* TaW2Si6 in C2/m, neutral missing W atom (v_W), 27 atoms per supercell, pure elements as reference: MACE-MPA-0 (machine-learned potential) defect formation energy 3.00 eV
* HfZrTiN3 in P3m1, neutral N vacancy (next to 3 Hf and 3 Ti), 24-atom cell, from the pure elements: PET-MAD-S 1.6 (machine-learned potential) defect formation energy 3.18 eV
* RhB in P63/mmc, neutral C interstitial, 32-atom cell, B-rich: PBEsol defect formation energy 4.74 eV
* TiSnSe4 in P-3m1, neutral H interstitial (H_i), 24 atoms per supercell, pure elements as reference: PBE+D3(BJ) defect formation energy 0.42 eV